Calculated properties

DFT (r2SCAN) predicts that MnZn4Se4Te [I-4] has an incompressibility of 59 GPa.
r²SCAN+rVV10 gives MoO3 (molybdenum trioxide) [Cmcm] (+0.8% (100) biaxial strain) a maximum first-shell O–neighbour separation r_max of 1.946 angstrom and a lattice strain perpendicular to the (100) planes of -0.123 %.
MS0 gives CoPtCu2Al4 [P4mm] a net magnetization of 0.10 μB/atom.
DFT (PBEsol) gives AlIn5P6 [Pm] a theoretical band-gap energy of 0.88 eV.